SmIr2P2 in P4/nmm by r2SCAN -> states at the Fermi level 0.31 per eV per atom
Nb14 W1 Zr1 in Cmmm by r2SCAN -> states at the Fermi level 1.36 per eV per atom
PaCoAu in Cmcm by r2SCAN -> states at the Fermi level 0.72 per eV per atom
Fe7 Mn6 in R-3m by r2SCAN -> states at the Fermi level 0.52 per eV per atom